Calculations on orthorhombic Sc$_{2}$PbTe$_{3}$Se (Pnma) with r²SCAN yield an average volume per atom of 29 Å3/atom. With r²SCAN, we obtain for hexagonal AlGaTb (P$\bar{6}$m2) an average volume per atom of 21 Å3/atom. With r²SCAN, we obtain for hexagonal Sn$_{3}$CuTa$_{2}$Hf$_{3}$ (P6$_{3}$/mcm) an average volume per atom of 19 Å3/atom. With r²SCAN, we obtain for tetragonal Bi$_{2}$In (P4/nmm) an average volume per atom of 32 Å3/atom.